## Sn2Si4C5Ge (space group Pm), -2.4% [100] uniaxial strain
vdW-DF-cx results
theoretical E_gap: 0.00 eV

## Ti3CN2 (space group P2_1/m), (001) biaxial strain, ε = -3%
PET-OMat-S (machine-learned potential) results
mean atomic volume: 9.4 Å^3/atom

## ordered W0.75Mo0.25S0.5Se1.5 (space group Pm)
PET-OMat-S (machine-learned potential) results
remark: doubtful: it includes the strain energy of another functional's geometry
formation energy from the elements: -0.62 eV per atom

## ordered InTe0.5Se0.5 (space group P6_3mc)
DFT (LDA) results
remark: without LO-TO splitting
highest optical phonon frequency at Γ: 217 cm-1